Calculated properties

formula	space group	system	theory	volume per atom [Å^3/atom]
In2AsP	P-4m2	+1.2% biaxial strain in the (001) plane	GFN1-xTB (tight binding)	27.5